Y6Ni2Ge (space group No. 71) was studied in r²SCAN, where its per-atom electron population of the occupied Ge(4p) states equals 3.2 and its barycentre of the filled part of the Ge 4p band referenced to the Fermi energy equals -2.41 eV.

Within r²SCAN, La2Pt3Zn5 (space group No. 72) is found to have a per-atom electron population of the occupied La(5d) states of 2.4, a barycentre of the filled part of the La 5d band referenced to the Fermi energy of -2.58 eV, a per-atom electron population of the occupied La(4f) states of 0.2, a barycentre of the filled part of the La 4f band referenced to the Fermi energy of -2.02 eV, a per-atom electron population of the occupied Pt(5d) states of 9.2 and a barycentre of the filled part of the Pt 5d band referenced to the Fermi energy of -3.35 eV.

Within r²SCAN, SrCaSi4 (space group I-4m2) is found to have a per-atom electron population of the occupied Si(3p) states of 3.3 and a barycentre of the filled part of the Si 3p band referenced to the Fermi energy of -3.47 eV.

TlBiSnTe3 (space group No. 11) was studied in r2SCAN+rVV10, where its per-atom electron population of the occupied Sn(5s) states equals 1.7, its occupied Sn 5s band centre relative to the VBM equals -6.72 eV, its per-atom electron population of the occupied Sn(5p) states equals 2.2, its per-atom electron population of the occupied Te(5s) states equals 1.8, its occupied Te 5s band centre relative to the VBM equals -11.09 eV and its per-atom electron population of the occupied Te(5p) states equals 4.3.

Within r2SCAN+rVV10, Ga2Te3 (space group Cm) is found to have a per-atom electron population of the occupied Ga(4s) states of 1.2, a barycentre of the filled part of the Ga 4s band referenced to the Fermi energy of -6.99 eV, a per-atom electron population of the occupied Ga(4p) states of 1.9, a per-atom electron population of the occupied Te(5s) states of 1.7, a barycentre of the filled part of the Te 5s band referenced to the Fermi energy of -11.16 eV and a per-atom electron population of the occupied Te(5p) states of 4.2.

C10H14B2Cl4MnN2O4 (space group P-1) was studied in r2SCAN+rVV10, where its per-atom electron population of the occupied B(2p) states equals 1.2, its occupied B 2p band centre relative to the VBM equals -6.48 eV, its per-atom electron population of the occupied C(2p) states equals 2.6, its occupied C 2p band centre relative to the VBM equals -5.97 eV, its per-atom electron population of the occupied O(2p) states equals 4.9 and its occupied O 2p band centre relative to the VBM equals -5.83 eV.

Within r2SCAN+rVV10, C18H4F10O6 (space group No. 41) is found to have a per-atom electron population of the occupied C(2p) states of 2.3, an occupied C 2p band centre relative to the VBM of -5.48 eV, a per-atom electron population of the occupied H(1s) states of 0.6, an occupied H 1s band centre relative to the VBM of -5.29 eV, a per-atom electron population of the occupied O(2p) states of 4.4 and an occupied O 2p band centre relative to the VBM of -4.21 eV.

Within r²SCAN, V6AuSn (space group Pm-3) is found to have a per-atom electron population of the occupied V(3d) states of 4.0, a barycentre of the filled part of the V 3d band referenced to the Fermi energy of -1.40 eV, a per-atom electron population of the occupied Au(5d) states of 9.4, a barycentre of the filled part of the Au 5d band referenced to the Fermi energy of -5.62 eV, a per-atom electron population of the occupied Sn(5s) states of 1.3 and a barycentre of the filled part of the Sn 5s band referenced to the Fermi energy of -8.65 eV.

Within r²SCAN, Y2RuGa8 (space group No. 123) is found to have a per-atom electron population of the occupied Y(4d) states of 2.5, a barycentre of the filled part of the Y 4d band referenced to the Fermi energy of -2.71 eV, a per-atom electron population of the occupied Ru(4d) states of 7.5, a barycentre of the filled part of the Ru 4d band referenced to the Fermi energy of -2.43 eV, a per-atom electron population of the occupied Ga(4s) states of 1.1 and a barycentre of the filled part of the Ga 4s band referenced to the Fermi energy of -6.34 eV.

NiCm6Si2S14 (space group No. 143) was studied in r²SCAN, where its per-atom electron population of the occupied Ni(3d) states equals 8.5, its occupied Ni 3d band centre relative to the VBM equals -2.04 eV, its occupation number n_6d per Cm atom equals 1.9, its occupation number n_5f per Cm atom equals 7.1, its centre of the filled Cm 5f band with respect to the valence band maximum equals -2.51 eV and its per-atom electron population of the occupied Si(3p) states equals 2.2.

Within r²SCAN, Sc8Cu2Al (space group C2/m) is found to have a per-atom electron population of the occupied Sc(3d) states of 1.9, a barycentre of the filled part of the Sc 3d band referenced to the Fermi energy of -1.13 eV, a per-atom electron population of the occupied Cu(3d) states of 9.7, a barycentre of the filled part of the Cu 3d band referenced to the Fermi energy of -3.33 eV, a per-atom electron population of the occupied Al(3p) states of 2.7 and a barycentre of the filled part of the Al 3p band referenced to the Fermi energy of -2.17 eV.

Within r²SCAN, TaRhIrPt (space group No. 47) is found to have a per-atom electron population of the occupied Ta(5d) states of 3.8, a barycentre of the filled part of the Ta 5d band referenced to the Fermi energy of -4.00 eV, a per-atom electron population of the occupied Rh(4d) states of 8.2, a barycentre of the filled part of the Rh 4d band referenced to the Fermi energy of -3.29 eV, a per-atom electron population of the occupied Ir(5d) states of 7.9 and a barycentre of the filled part of the Ir 5d band referenced to the Fermi energy of -3.55 eV.

Within r²SCAN, ordered AgTe0.5S0.5 (space group No. 1) is found to have a per-atom electron population of the occupied S(3p) states of 4.7 and an occupied S 3p band centre relative to the VBM of -3.50 eV.

monoclinic zirconium oxide was studied in r²SCAN, where its per-atom electron population of the occupied Zr(4d) states equals 1.7, its occupied Zr 4d band centre relative to the VBM equals -3.26 eV, its per-atom electron population of the occupied O(2p) states equals 4.9 and its occupied O 2p band centre relative to the VBM equals -2.26 eV.

Rb2PuCl5 (space group No. 62) was studied in r2SCAN+U, where its per-atom electron population of the occupied Rb(4p) states equals 6.0, its occupied Rb 4p band centre relative to the VBM equals -9.71 eV, its per-atom electron population of the occupied Pu(6d) states equals 1.8, its per-atom electron population of the occupied Pu(5f) states equals 5.2, its occupied Pu 5f band centre relative to the VBM equals -0.58 eV and its per-atom electron population of the occupied Cl(3p) states equals 5.5.

Zr2CoRhBi2 (space group No. 6) was studied in r²SCAN, where its per-atom electron population of the occupied Bi(6s) states equals 1.6, its occupied Bi 6s band centre relative to the VBM equals -11.46 eV, its per-atom electron population of the occupied Bi(6p) states equals 3.6 and its occupied Bi 6p band centre relative to the VBM equals -3.30 eV.